Ra2Pd2CuTl (space group Cm, No. 8) was studied in r2SCAN meta-GGA, where its enthalpy of formation equals -0.3 eV atom⁻¹.
Within r2SCAN meta-GGA, LaAcAl2O6 (space group Fm-3m) is found to have a magnetic moment of 0.0 Bohr magnetons per atom.